Computed values

O vacancy with added N near the amorphous HfO2/amorphous InGaZn4O7 interface, 1.0 angstroms inside the HfO2 (amorphous) from interface 1 by r2SCAN (remark: one site in one model; includes a wider rearrangement of the stack; the same calculation in HSE06 missed its lab check) -> trap energy E_T − E_V for the +5/+2 transition, with respect to the a-InGaZn4O7 valence band 0.74 eV
copper (Cu) in Fm-3m, interstitial C paired with V substituting for Cu, 108-site cell, d_pair = 1.83 Å, 4 host neighbors in common, CN(C–Cu) = 5 by PBEsol on rescaled r2SCAN geometries (remark: not checked against measurements) -> binding energy of the complex (positive if association is favoured) 1.157 eV